1. an O vacancy with added 2 F near the interface of amorphous HfO2 on amorphous InGa3Zn2O8, 2.0 Å into the amorphous HfO2 from interface 1: r²SCAN (remark: one site in one model; shallow levels aren't counted; includes a wider rearrangement of the stack) stable charge state at the a-InGa₃Zn₂O₈ VBM 2 e, stable charge state with the Fermi level at the conduction band minimum of a-InGa₃Zn₂O₈ 0.00 e
2. V_O–N complex near the a-Al₂O₃/a-InGa₃Zn₂O₈ interface, 0.7 Å deep in a-Al₂O₃, measured from interface 1: TASK (remark: one site in one model; shallow levels aren't counted; includes a wider rearrangement of the stack; a charge that is stable in HSE06 wasn't tried in r2SCAN) stable charge state at the a-InGa₃Zn₂O₈ VBM 1 e, stable charge state with the Fermi level at the conduction band minimum of a-InGa₃Zn₂O₈ -1 e